Calculated properties

With a learned potential, which relaxed it where DFT didn't, we obtain for Ni2BH in Cmcm a MLIP-relaxed volume of 7.28 Å³ per atom, a MLIP formation energy of the MLIP-relaxed structure of -0.080 eV per atom and an energy relative to competing phases after MLIP-only relaxation of 138 meV per atom. Calculations on LiBC in F-43m with DFT (r2SCAN) yield an atomic volume of 6.3 Å³ per atom. Calculations on Fe2Mo2O9 in I4/m with r2SCAN+U yield an atomic volume of 21.8 Å³ per atom. With DFT (r2SCAN), we obtain for CsAlO2 in Cmce a calculated VBM–CBM gap of 4.60 eV. With DFT (r2SCAN), we obtain for CaEu4Br4F6 in I4mm a calculated minimum direct band gap of 0.61 eV. With r2SCAN+U, we obtain for MnCr2VO8 in Imm2 a density of 4.89 g/cm^3, a ΔE vs. competing phases of 32 meV per atom and a DOS at EF of 0.11 per eV per atom. Calculations on Cs3Fe3O4(SeO3)2 in C2 with DFT-PBE yield a total magnetic moment per atom of 0.00 μ_B/atom. With a learned potential, which relaxed it where DFT didn't, we obtain for Be2RuN3 in P63/mmc a MLIP-relaxed volume of 8.24 Å³ per atom, a MLIP formation energy of the MLIP-relaxed structure of -0.345 eV per atom and an energy relative to competing phases after MLIP-only relaxation of 349 meV per atom. Calculations on La2C2Te in C2/m with DFT (r2SCAN) yield a total magnetic moment per atom of 0.00 μ_B/atom. With DFT (r2SCAN), we obtain for Lu3YN4 in P4/mmm a total magnetic moment per atom of 0.00 μ_B/atom. With DFT (r2SCAN), we obtain for Ba5Nb2O9(O2) in C2 a modulus of elasticity in shear of 48 GPa and an E-modulus of 119 GPa. With DFT (r2SCAN), we obtain for Li2TcCl6 in R-3 an atomic volume of 22.4 Å³ per atom.